Computed values

PBE predicts that In$_2$SnO$_5$ (Pnma) (remark: doubtful: it includes the strain energy of another functional's geometry) has an E$_{form}$ of -1.4 eV per atom.
r2SCAN predicts that HgZnS$_2$ (P2) (remark: doubtful: it includes the strain energy of another functional's geometry) has an E$_{form}$ of -0.4 eV per atom.
PET-OMat-S (machine-learned potential) predicts that VMnAl$_2$B$_2$ (Amm2) has an E$_{form}$ of -0.4 eV per atom.
rSCAN predicts that PtSi5C5Sn (P3m1) (remark: doubtful: it includes the strain energy of another functional's geometry) has an E$_{form}$ of 0.0 eV per atom.
PBEsol predicts that Ga$_2$NSb (P3m1) has an E$_{form}$ of -0.1 eV per atom.
PBE+D3(BJ) predicts that CdSn$_2$ZnO$_4$ (P4mm) has an E$_{form}$ of -1.1 eV per atom.
SevenNet-0 (machine-learned potential) gives Ba$_2$NbSnO$_6$ (P4/mmm) an E$_{form}$ of -2.5 eV per atom.
PBE predicts that SnGeSe2 (R-3m) has an E$_{form}$ of -0.3 eV per atom.
MACE-MPA-0+D3(BJ) (machine-learned potential) gives ScGa$_3$O$_6$ (Cm) an E$_{form}$ of -2.5 eV per atom.
PET-OMat-S (machine-learned potential) predicts that SnSi$_9$ (Imm2) has an E$_{form}$ of 0.1 eV per atom.
PBEsol predicts that Ga$_5$Al$_2$PAs$_6$ (R3m) has an E$_{form}$ of -0.4 eV per atom.
PBE gives ReCoGe$_2$ (P2$_1$) (remark: doubtful: it includes the strain energy of another functional's geometry) an E$_{form}$ of 0.0 eV per atom.
PBE+rVV10L gives WMoS$_4$ (P$\bar{6}$m2) an E$_{form}$ of -0.9 eV per atom.
PBE gives Ge7Si3 (R3m) an E$_{form}$ of 0.0 eV per atom.
PBE+D3(BJ) predicts that MgHg$_2$O$_3$ (Cmc2$_1$) (remark: doubtful: it includes the strain energy of another functional's geometry) has an E$_{form}$ of -1.0 eV per atom.
MACE-MPA-0 (machine-learned potential) predicts that Bi$_5$SbSe$_4$Te$_5$ (Cm) has an E$_{form}$ of -0.3 eV per atom.
PET-MAD-S 1.6 (machine-learned potential) gives Sc$_2$Ge$_2$Te$_5$ (P3m1) (P3m1 ordering, 36% unlike pairs) (remark: doubtful: it includes the strain energy of another functional's geometry) an E$_{form}$ of -0.8 eV per atom.
PBEsol predicts that awaruite (Ni$_3$Fe) has an E$_{form}$ of -0.1 eV per atom.
MACE-MPA-0 (machine-learned potential) predicts that YAlSi$_2$O$_7$ (C2/m) has an E$_{form}$ of -3.2 eV per atom.
PBE predicts that CdSnNSb (P3m1) has an E$_{form}$ of 0.4 eV per atom.
PBE gives Bi4PO4Br (C2/m) an E$_{form}$ of -0.9 eV per atom.
PBEsol predicts that Cu$_2$GaBiSe$_4$ (I$\bar{4}$) has an E$_{form}$ of -0.3 eV per atom.
PBEsol predicts that HfZrTi$_2$O$_8$ (Amm2) has an E$_{form}$ of -3.3 eV per atom.
PET-OMAD-S (machine-learned potential) gives Bi$_5$SbS$_6$ (P3m1) (remark: doubtful: it includes the strain energy of another functional's geometry) an E$_{form}$ of -0.3 eV per atom.
SevenNet-0 (machine-learned potential) gives PbZnF4 (Cmmm) an E$_{form}$ of -2.3 eV per atom.
PBE+D3(BJ) gives Ga$_4$TeSe$_2$S (R3m) an E$_{form}$ of -0.5 eV per atom.
r2SCAN gives Ca2BiTaO6 (I4/m) (remark: doubtful: it includes the strain energy of another functional's geometry) an E$_{form}$ of -2.7 eV per atom.
SevenNet-l3i5 (machine-learned potential) gives IrRh$_3$ (P$\bar{6}$m2) an E$_{form}$ of 0.0 eV per atom.
PBEsol gives Ga5AlAs5Bi (P3m1) an E$_{form}$ of -0.2 eV per atom.
PW91 predicts that Ag$_5$LiF$_6$ (P$\bar{3}$m1) has an E$_{form}$ of -1.4 eV per atom.
r2SCAN+rVV10 gives NiSBr (Pmmn) (remark: doubtful: it includes the strain energy of another functional's geometry) an E$_{form}$ of -0.6 eV per atom.
PET-MAD-S 1.6 (machine-learned potential) predicts that Tc2N (P63/mmc) has an E$_{form}$ of -0.2 eV per atom.